Crystal	Space group	System	Theory	Remark	Result
Co2La3Ge4	C2/m	As_Ge (3-fold site), 1 of 12 replaced	BEEF-vdW	doubtful: it includes the strain energy of another functional's geometry	substitutional energy -0.66 eV
Al5CoSc	P4/mmm	-	optB88-vdW	-	density of states within about 0.4 eV of the Fermi energy 0.335 states/eV per atom
ZnHgMgCdS4	C2	-	PET-OMAD-S (machine-learned potential)	-	ΔH_mix relative to CdHg2ZnS4 (C2) and CdMg2ZnS4 (C2) 2.512 meV/atom
Cd2ZnSeTe2	Cmc21	(010) surface, 11.4 Å film	r2SCAN+SOC	doubtful: it includes the strain energy of another functional's geometry	surface energy γ 0.27 J/m²
Ga4In2As5Sb	Pm	V_As⁰ (site 4 of 5), 48-atom supercell, elemental reference states	GGA-PBEsol	doubtful	formation energy E_f 2.43 eV
GaAuZr6	Pm-3	-	HISS	-	density of states within about 0.4 eV of the Fermi energy 0.613 states/eV per atom
CoFe5Mn2	R3m	-	MEAM (force field)	-	volume per atom 11.8 Å^3/atom
Pt3NiNb4	Fmm2	-	PET-OMat-S (machine-learned potential)	-	volume per atom 16.1 Å^3/atom
Ni3CaSb2	C2/m	(100)-oriented surface, thickness t = 14.2 Å	HSE	-	calculated band gap 0.00 eV
RhMg2	I4/mmm	(110)-oriented surface, thickness t = 6.7 Å	rVV10	doubtful: it includes the strain energy of another functional's geometry	surface energy γ 1.40 J/m²
PtLaI	P-3m1	-	vdW-DF-cx	-	electron band mass 1.39 m₀
NiCoY2B2N2	P-4m2	Cd_Co, 1 of 4 replaced	DFT-LDA	-	density of states within about 0.4 eV of the Fermi energy 0.371 states/eV per atom
Co7Ti4Ge6	Im-3m	-	SG4	-	density of states within about 0.4 eV of the Fermi energy 0.773 states/eV per atom
Co12Hf2Si7	P-6	Ir_Co (4-fold site), 1 of 24 replaced	r²SCAN	-	unit-cell edge length a 8.989 angstrom; cell parameter along the c axis 3.551 angstrom; average of the 4 shortest interatomic distances from the doping site 2.343 angstrom; change in average atomic volume 1.186 %
AlZnPtRu	F-43m	(110)-oriented surface, thickness t = 4.2 Å	HSE	-	density of states within about 0.2 eV of the Fermi energy 0.503 states/eV per atom
HfGeSiN4	I212121	V_Ge⁰, 28-atom supercell, elemental reference states	r²SCAN	doubtful: the cell, or its vacuum, may be too small for this result	formation energy E_f 5.87 eV
Ru3Ta5	P4/mmm	-	r²SCAN	-	density of states within about 0.4 eV of the Fermi energy 0.974 states/eV per atom
Mg5Se4Te	I-4m2	(100)-oriented surface, thickness t = 4.3 Å	HSE	-	EA 2.97 eV
WNb4TiC4	P-1	V_Nb⁰ (site 1 of 2), 30-atom supercell	GGA-PBEsol	-	density of states within about 0.4 eV of the Fermi energy 0.423 states/eV per atom
PuPt2Si2	P4/nmm	(100) surface, 8.4 Å film	GGA-PBEsol	not the ground state	mean distance to the closest neighbouring atom 2.521 angstrom; slab thickness between the outermost nuclei 6.557 angstrom; closest atom–atom distance 2.351 angstrom
europium dicarbide (EuC2)	I4/mmm	(100)-oriented surface, thickness t = 3.8 Å	GGA-PBEsol	doubtful	vacuum work function 3.74 eV
Sn4SiGe5	Cm	neutral Si-on-Ge antisite (site 3 of 5), 30-atom cell	HSE12	-	density of states within about 0.4 eV of the Fermi energy 0.019 states/eV per atom
InPd2Ca2	C2/c	-	r2SCAN+SOC	doubtful: it includes the strain energy of another functional's geometry	E_f -0.77 eV/atom
silicon diarsenide (SiAs2)	-	V_Si⁰ (site 2 of 2) in a sheet, supercell size: 48 atoms, chemical potential limit: As-rich	r²SCAN	-	formation energy E_f 2.01 eV
AlZr6As2	P-62m	(10-10)-oriented surface, thickness t = 12.7 Å	r²SCAN	-	vacuum work function 3.45 eV
Pb5Se2Te3	Immm	(100) surface, 8.9 Å film	r²SCAN	doubtful: the cells may differ in a second way, such as a distortion that only some of them made, so their differences needn't come from the stated change	EA 3.64 eV
Al6Ni3PtCo2	-	(100)-oriented film, t_film ≈ 12 Å, surface ∥ parent {102}_tet, Ir replacing the outermost Co	HSE12	-	calculated band gap 0.00 eV
FeCo5Zn2	I4/mmm	(100) surface, 9.8 Å film	PET-OMat-S (machine-learned potential)	-	surface energy γ 1.95 J/m²
CoIr3	I4/mmm	(100)-oriented surface, thickness t = 5.6 Å	HSE	-	calculated band gap 0.00 eV
Mn2FeIr	Fm-3m	-	GGA-PBEsol	-	magnetization M 1.75 μB per atom
Zn2Ca2Sr	Cmmm	(100)-oriented surface, thickness t = 4.4 Å	GGA-PBEsol	-	surface energy γ 0.65 J/m²
AlNiRhY2	Imm2	-	r2SCAN+rVV10	-	volume per atom 19.2 Å^3/atom